Calculated properties

At the PBE level, Rh3Ni2Al2P (space group Pbam) shows a largest local magnetic moment (spin contribution) of 0.000 μ_B. According to GW (G0W0 from LDA), antifluorite Be2C (biaxially strained by +2.4% in the (110) plane, cell otherwise fixed) has a calculated lowest direct bandgap of 4.944 eV. According to PET-MAD-S 1.6+D3(BJ) (machine-learned potential), Al7P3Sb4 (space group R3m) has a compression modulus of 63 GPa. According to PBE, monoclinic Sn2GeSi3N8 (space group C2, no. 5) ((001) in-plane biaxial strain of +1.6%) has an average electron effective mass of 0.26 m0.